DFT results

HSE06 ΔSCF on r2SCAN+rVV10 geometries run on hydroxylated m-HfO2(-111) surface with terminal OH, bridging OH and H2O coverages of 2.3, 2.3 and 2.3 nm⁻², surface Hf atom (bonded to 6 O, and to N of the adsorbate; 1.9 Å below the adsorbate-free surface's top heavy atom) beside intact adsorbed Hf(NEtMe)4, adsorbed at an areal density of 0.76/nm² (remark: its lab check passed, but had no case like this; its calibration, in a metal, may not carry over; at best metastable, as a reacted form is lower; a bond of the surface opens; less sure for a transition metal in a compound) finished: Hf 4f7/2 core ionization energy (relative to the vacuum level of the surface with no adsorbate, calibrated using one experimental peak) = 20.98 eV